DFT results

1. reaction Ir(MeCp)(cod)* → Ir(cod)* + (MeCp)* on Ir(111) precovered with 5.6 CO per nm², 1.61 nm² cell, cod: 1,5-cyclooctadiene: rev-vdW-DF2 (remark: DFT didn't follow the whole path) iridium-carbon distance in the activated complex (bond being broken) 2.16 Å, abs(ν_imag) at the TS, rigid slab 31 cm⁻¹, q_Bader(ads) at the TS 0.51 e, zero-point vibrational energy correction to the forward reaction barrier -0.06 eV